DFT results

## diffusion of the Si vacancy along the (103)[010] symmetric tilt grain boundary in C11b MoSi2
DFT-PBEsol results
remark: not checked against measurements
energy change on moving the defect from bulk MoSi2 to the boundary (negative if energetically favourable): -1.44 eV